Computed values

At the DFT (r2SCAN) level, an O atom (neighbours Ga at 1.85 Å (which has 3 O), Zn at 2.02 Å (4 O), In at 2.20 Å (5 O), Zn at 2.29 Å (4 O); 2.61 Å from the defect) at an O vacancy (charge +1; the missing O was bonded to 1 In, 1 Ga and 1 Zn; nearest metals Ga at 1.9 Å, Zn at 2.3 Å, In at 2.5 Å, Zn at 3.2 Å and In at 3.4 Å) in amorphous-phase InGaZnO₄ (remark: not checked against measurements; a learned potential made the glass; it may ionize in a larger cell; this form is never the stable one in HSE06) shows a ¹⁷O isotropic hyperfine coupling constant of -76.0 MHz, a smallest-magnitude principal value of the ¹⁷O hyperfine tensor of -66.0 MHz, an intermediate-magnitude principal value of the ¹⁷O hyperfine tensor of -67.0 MHz and a principal ¹⁷O HFCC (largest in magnitude) of -94.0 MHz.